First-principles data

Bi2FeNiO6 [R3], +2.25% uniaxial strain along [0001] by PBEsol => volume 11 Å³ per atom